Calculated properties

We ran r²SCAN on CaGeIrO5 (C2/c) (remark: elastically unstable) and found that its ρ_calc is 6.60 g/cc.